| Crystal | Case | Functional | Result |
|---|---|---|---|
| gas-phase protolysis Ru(Me-amd)2(CO)2 + (CH3)3CNH2 → Ru((CH3)3CNH)(Me-amd)(CO)2 + HMe-amd | HMe-amd: N,N'-dimethylacetamidine, Me-amd: N,N'-dimethylacetamidinate | ωB97X-V | Ru-N distance (new bond in the first product) 1.93 Å; Ru-N Mayer bond order (new bond in the first product) 0.94; Hirshfeld charge on the Ru in the first product 0.42 e |
| gas-phase protolysis Ru(Me-amd)2(CO)2 + N2H4 → Ru(Me-amd)(NH2NH)(CO)2 + HMe-amd | HMe-amd: N,N'-dimethylacetamidine, Me-amd: N,N'-dimethylacetamidinate | ωB97X-D3(BJ) | Ru-N distance (new bond in the first product) 2.04 Å; Ru-N Mayer bond order (new bond in the first product) 1.19; Hirshfeld charge on the Ru in the first product 0.39 e; H-N distance (new bond in the second product) 1.00 Å; H-N Mayer bond order (new bond in the second product) 0.97 |